With PBEsol, we obtain for In3O6Sb in P2_1/m (remark: doubtful: it relaxed to a cell whose proportions differ from the given one's by over 8%) an effective mass of electrons of 0.50 m_0.
With HLE17, we obtain for LuMg3N3O3Sc2 in C2/m an effective mass of electrons of 0.37 m_0.
Calculations on AsCdNaO4 in I-4 (fixed NaZnAsO4 cell) with HSE06 yield an effective mass of electrons of 0.43 m_0.
Calculations on CaLa2O6Zr in R3 with PBEsol yield an effective mass of electrons of 0.98 m_0.
With r2SCAN+D4, we obtain for alpha-Na2O4U (applied [010]–[100] shear of +3%) (remark: doubtful) an effective mass of electrons of 9.32 m_0.
With GFN1-xTB (tight binding), we obtain for Mo3S4Se2 in Cm (under 2 GPa pressure) (remark: doubtful: it relaxed to a cell whose proportions differ from the given one's by over 8%) an effective mass of electrons of 0.94 m_0.
With r2SCAN, we obtain for NaLi2YP2 in P-3m1 an effective mass of electrons of 0.47 m_0.
Calculations on ordered MgSe0.5S0.5 in P-4m2 with GLLB-SC yield an effective mass of electrons of 0.29 m_0.
With LDA, we obtain for half-Heusler GeNiTi in F-43m (under uniaxial strain of +0.8% in the [111] direction) an effective mass of electrons of 0.88 m_0.
With TASK, we obtain for C26H18Se2 in P-1 (at 2 GPa) (remark: doubtful) an effective mass of electrons of 7.73 m_0.
Calculations on C10H10FeN4O10 in P-1 (under 3 GPa pressure) with rVV10 (remark: doubtful: the gap is so narrow that the bands may be inverted) yield an effective mass of electrons of 4.84 m_0.
Calculations on PbHg3SeTe3 in Pmm2 with PBEsol yield an effective mass of electrons of 0.18 m_0.